Calculated properties

Task: estimate the HSE result for monoclinic Al1 Ga1 H8 Mg1 (P2, monoclinic).
Answer: calculated Eg 3.6 eV

Task: estimate the HSE result for RbHoS2 (R-3m) (remark: 4f levels left out).
Answer: calculated Eg 3.1 eV

Q: What does HSE give for orthorhombic lead(IV) oxide (Pnma, orthorhombic)?
A: The calculated Eg is 0.6 eV.
Experimentally, PbO2 (β, P42/mnm) has an optical gap of 1.7 eV.

Q: What does r2SCANh give for monoclinic zirconium nitride fluoride (P21/c, monoclinic)?
A: The calculated Eg is 3.3 eV.

Q: What does GGA-PBE give for EuMgAg (Pnma)?
A: The calculated Eg is 0.0 eV.

Task: estimate the r2SCAN+rVV10 result for cubic cesium hydride (Pm-3m, cubic).
Answer: calculated Eg 3.1 eV
Experiment gives CsH (Fm-3m) a band gap of 4.4 eV (at zero pressure).

Task: estimate the r²SCAN result for LaRh2Ge2 (I4/mmm).
Answer: calculated Eg 0.0 eV

Q: What does HSE give for rhombohedral La1 Rb1 Se2 (R-3m, rhombohedral)?
A: The calculated Eg is 3.0 eV.

Q: What does HSE give for monoclinic Ba2 I2 P1 (C2/m, monoclinic)?
A: The calculated Eg is 1.5 eV.

Task: estimate the B3LYP result for cubic manganese dioxide (Fd-3m, cubic).
Answer: calculated Eg 3.7 eV
When MnO2 (β) is measured, the band gap is 0.26 eV (thermal gap from intrinsic conduction, intrinsic conductivity vs temperature).

Task: estimate the r²SCAN result for monoclinic As2 Mn1 Sr1 (P21/m, monoclinic).
Answer: calculated Eg 0.0 eV

Task: estimate the HSE result for trigonal Ge1 I5 In1 Sr3 (P3m1, trigonal).
Answer: calculated Eg 0.8 eV

Q: What does HSE give for PdHfS2 (Pnma)?
A: The calculated Eg is 1.4 eV.

Q: What does DD-RSH-CAM with spin-orbit coupling give for monoclinic Ba4 Cd1 P4 Zn1 (P21, monoclinic)?
A: The calculated Eg is 1.4 eV.

Task: estimate the r²SCAN result for monoclinic Ag3 F12 K5 (C2/m, monoclinic).
Answer: calculated Eg 0.5 eV

Task: estimate the r2SCAN+D4 result for HClO (I-4).
Answer: calculated Eg 2.9 eV